Formula; Symmetry; Case; Functional; Remark; Result; experiment
Heusler NbRu2Al; -; [001] axis strained uniaxially by -1.6%; PBEsol+DMFT; -; "max. long-lived d moment (PM state) 0.059 μ_B; maximum instantaneous local moment of a d shell 1.650 μ_B"; -
cubic germanium telluride; Fm-3m, no. 225; -; PBEsol+SOC; doubtful: the gap is so narrow that the bands may be crossed or inverted; calculated lowest direct bandgap 0.076 eV; -
HgHfCl6; R-3, no. 148; +4.5% [0001] uniaxial strain, lateral dimensions fixed; HSE06; -; calculated band gap 3.28 eV; -
Mo4Al3; P6/mmm, no. 191; -; HSE06; -; calculated band gap 0.00 eV; -
VPbO2; R-3m, no. 166; -; PBEsol; -; volume 14.2 Å3/atom; -
ordered W0.5Mo0.5Pt; I4/mmm, no. 139; keeping the WMoRh2 lattice; rMS-RPBEl; -; calculated band gap 0.00 eV; -
V5Co; P4/mmm; -; r²SCAN+rVV10; -; near-Fermi-level density of states (DOS, window half-width ≈ 0.2 eV) 1.038 states/eV per atom; -
Sb4Se4TeS; P2/m; -1.5% biaxial strain in the (001) plane; r²SCAN+D3(BJ); -; "lattice parameter along the a axis 6.866 Å; unit-cell parameter b 3.982 Å; unit-cell edge length c 10.14 Å; mass density 5.900 g/cc; average distance from each atom to its closest neighbor 2.795 Å; shortest Te–neighbor distance in the first coordination shell 3.028 Å"; -
ZnPd5Al4; P4/mmm, no. 123; -; PBEsol; -; bulk modulus K 169 GPa; -
LuGaF6; R-3, no. 148; -; WC; without LO-TO splitting; maximum zone-center phonon frequency (no LO-TO splitting) 613 cm^-1; -
zirconium disulfide; P63mc, no. 186; -; HSE06+D3(BJ); -; calculated band gap 1.49 eV; ZrS2 (phase not stated): band gap = 1.7 eV (bulk)
Sn3PbSi2; Imm2; -; PET-OMat-S (machine-learned potential); -; volume 31.8 Å3/atom; -